With r²SCAN+rVV10, we obtain for P2PtSi3 (No. 1) a net magnetic moment μ of 0.0 μ_B/atom. With DFT-r2SCAN, we obtain for BaK2Pb (No. 59) a net magnetic moment μ of 0.0 μ_B/atom. Calculations on ZrSe2S (P21/m) with HSE06+D3 yield a net magnetic moment μ of 0.0 μ_B/atom. Calculations on Ba3Pb2Cl10 (Pnma) with r²SCAN+rVV10 yield a net magnetic moment μ of 0.0 μ_B/atom. Calculations on lithium tetrabromogallate (LiGaBr4) (No. 14) with r²SCAN+rVV10 yield a net magnetic moment μ of 0.0 μ_B/atom. With DFT-r2SCAN, we obtain for α-lead(IV) oxide (No. 60) a net magnetic moment μ of 0.0 μ_B/atom. With r²SCAN+rVV10, we obtain for BeF4OSn2 (No. 12) a net magnetic moment μ of 0.0 μ_B/atom. With DFT-r2SCAN, we obtain for sodium hexafluoroantimonate(V) (NaSbF6) (No. 148) a net magnetic moment μ of 0.0 μ_B/atom. Calculations on As2Cd2HRb (No. 107) with DFT-r2SCAN yield a net magnetic moment μ of 0.0 μ_B/atom. With DFT-r2SCAN, we obtain for AsCoTi (No. 62) a net magnetic moment μ of 0.0 μ_B/atom. With DFT-r2SCAN, we obtain for GaAl4 (R-3m) a net magnetic moment μ of 0.0 μ_B/atom. Calculations on PdVS2 (P63/mmc) with DFT-r2SCAN yield a net magnetic moment μ of 0.0 μ_B/atom. With DFT-r2SCAN, we obtain for Hf3N (No. 167) a net magnetic moment μ of 0.0 μ_B/atom. With DFT-r2SCAN, we obtain for InPt2Y (No. 225) a net magnetic moment μ of 0.0 μ_B/atom. Calculations on bromine trichloride (BrCl3) (No. 148) with r²SCAN+rVV10 yield a net magnetic moment μ of 0.0 μ_B/atom. Calculations on F10H2Hf3 (No. 2) with DFT-r2SCAN yield a net magnetic moment μ of 0.0 μ_B/atom.